Calculated properties

formula	case	functional	remark	QTAIM charge of the attacked P center [e]	q_Bader(leaving O) [e]	net atomic charge of the molecule's O from Bader analysis [e]	Bader effective charge of the H atom that undergoes transfer [e]
BPSG with an atomic ratio B:P:Si = 3:2:14 (modeled as Si28B6P4O75)	reaction P-O + CH3OH → P-OCH3 + H-O of one molecule with one P-O bond, at one 1.57 Å bond picked as typical, with the attacked P bonded to 4 O, and the leaving O to 1 P and 1 Si at an angle of 163° to the bond, in the product	r²SCAN+rVV10	the glass is a bond-switching model	3.75	-1.47	-1.35	0.66